First-principles data

PbCdSn₂SeS₃ in #8
functional: LDA
hole mass (harmonic mean over directions): 0.185 m_e

D019 Ni₃In, Na(In) center, 1 out of 6
functional: HSE03
density of states within about 0.4 eV of the Fermi level: 0.414 states/eV per atom
largest spin moment on one atom: 0.711 μB

NbWCo₄ in #216
functional: HISS
density of states within about 0.4 eV of the Fermi level: 0.444 states/eV per atom
spin polarisation near the Fermi level: 25.26 %
largest spin moment on one atom: 1.994 μB

La₃Pd₂Pt₂Ga₄ in #71
functional: optB88-vdW
remark: doubtful: it includes the strain energy of another functional's geometry
formation energy: -0.90 eV per atom

Al₂SbBi in #122, (110) surface, 4.4 Å thick layer
functional: TASK
electron affinity: 3.06 eV

Sc₆IrAs₂ in #189
functional: BEEF-vdW
remark: doubtful: it includes the strain energy of another functional's geometry
formation energy: -0.87 eV per atom

Y2RuNi in Fm-3m, (110) surface, 4.7 Å film
functional: r2SCAN
mean distance to the nearest neighbour: 2.670 Å
distance between the film's outermost nuclei: 2.642 Å
shortest distance between two atoms: 2.667 Å

NiPtBi₂O₈ in #10, Sn(Bi) center, 1 out of 4
functional: PBEsol+SOC
density of states within about 0.4 eV of the Fermi level: 0.358 states/eV per atom
net spin moment of the cell: 2.98 μB
largest spin moment on one atom: 1.032 μB
largest orbital moment on one atom, in size: 0.162 μB